When one triplet O2 molecule in bond-switch-generated a-SiO2 of normal density (at the bottleneck of one simulation cell, in a ring of 7 Si and 7 O, centered 2.36 Å from the nearest atom of the unperturbed glass, shortest O–O contact 2.48 Å) is calculated with r2SCAN on r2SCAN+rVV10 geometries (remark: the same calculation in r2SCAN+rVV10 missed its lab check on average over such films; the glass is a bond-switching model; the search can miss sites where the gas takes an electron or reacts), the permeation activation energy EP (maximum along the most favorable pathway through the glass, measured from the free gas) is 0.95 eV and the diffusion barrier (highest point on the lowest-barrier path through the glass, relative to the lowest-energy site) is 1.05 eV.